First-principles data

According to LDA, LuCo2 (Fd-3m) has a G of 72 GPa and a tensile modulus of 191 GPa.
According to r2SCAN+U, Mn3Sn(PO4)4 (Pm) has a G of 41 GPa and a tensile modulus of 94 GPa.